| crystal | case | functional | remark | net atomic charge on the attacked Ge (Bader) [e] | Bader charge on the leaving S atom [e] |
|---|---|---|---|---|---|
| a-GeS2 | reaction Ge-S + H2S → Ge-SH + H-S of one molecule with one Ge-S bond, at one 2.15 Å bond picked for a low transition state, with the attacked Ge bonded to 3 S, and the leaving S to 2 Ge at an angle of 105° to the bond, before the molecule comes | r2SCAN+rVV10 | a learned potential made the glass | 1.31 | -0.62 |